ωB97M-V//ωB97X-D3(BJ) gives the gas-phase dissociative electron attachment e⁻ + Si(OMe)3(OiPr) → Si(OMe)2(OiPr) + OCH3⁻ (remark: not checked against measurements) a thermodynamic threshold energy at 0 K of 3.90 eV.

PBEsol on r2SCAN+rVV10 geometries gives a vacuum-separated HfO2 (001) slab containing 6 cation planes and constructed from the tetragonal structure (space group P42/nmc) (hkl in the 3.6 × 3.6 × 5.2 Å cell setting, 2 H2O/25 Å² adsorbed on each face) (remark: not checked against measurements) a relative energy of the parent bulk polymorph, referenced to bulk monoclinic P21/c of 134.8 meV per cation.

r2SCAN-D4/SMD//B3LYP-D4 with 12 explicit outer waters gives the aqueous equilibrium [NbOF(OH)2(H2O)2] + HF ⇌ [NbOF2(OH)(H2O)2] + H2O (remark: not checked against measurements, and ωB97M-V/SMD's mean absolute error on binding constants is 1.8 log units) a log10 equilibrium constant (25 °C) of 2.8.

RPBE ΔSCF on r2SCAN+rVV10 geometries predicts that a Br atom (bonded to Ru of the surface) of reacted Br2 (split into 2 × Br (on Ru)) on Ru(0001) with 1 ML of H in fcc sites (areal coverage of 0.99 per square nanometer) (remark: other products may be lower) has a Br 3d5/2 core-level binding energy (CLBE, Fermi-level reference, aligned to one measured peak) of 67.19 eV.

scalar-relativistic r2SCAN gives a pair of neutral C and Ag atoms in vacuum (lowest-energy electronic state found) an ε_HOMO(R = 0.15 Å) of -6.00 eV, an ε_HOMO(R = 0.2 Å) of -5.44 eV, an ε_HOMO(R = 0.25 Å) of -5.50 eV, an ε_HOMO(R = 0.3 Å) of -5.49 eV, an ε_HOMO(R = 0.35 Å) of -5.15 eV and an ε_HOMO(R = 0.4 Å) of -4.86 eV.

HSE06 on r2SCAN+rVV10 geometries gives Zn/Hf co-substituted wurtzite GaN with cation-site fractions of 16.7% Zn and 16.7% Hf (no applied stress, one quasirandom Ga32Zn8Hf8N48 supercell, lowest-energy route found for polarity inversion of 48 f.u., path unconstrained) a theoretical energy gap (at the transition state) of 2.6 eV.

rev-vdW-DF2 predicts that N2 adsorbed on Mo(110) precovered with 23.2 B per nm² (1.12 nm² cell) has a smallest bond length between N of the adsorbate and B of the surface of 1.48 Å, a smallest bond length between N of the adsorbate and Mo of the surface of 2.20 Å and a r(N–N) within the adsorbate of 1.45 Å.

r2SCAN gives an O atom (bonded to 1 In, 1 Ga and 2 Zn; 3.37 Å from the defect) at an O vacancy holding one H (charge +1; as H on metal; the missing O was bonded to 1 In and 2 Ga; nearest metals Ga at 1.8 Å, In at 2.1 Å, Ga at 2.8 Å, Ga at 3.2 Å and Ga at 3.2 Å) in amorphous In-Ga-Zn-O (In:Ga:Zn = 1:3:2) (remark: not checked against measurements; a learned potential made the glass; without the cell's charged background, about 0.2 eV higher per unit of positive charge; with the core hole its sign may differ) an O 1s binding energy shift in the initial-state approximation, relative to the O mean in the pristine film of 0.57 eV and an initial-state oxygen 1s core-electron binding energy minus that of the same atom without the defect of -0.11 eV.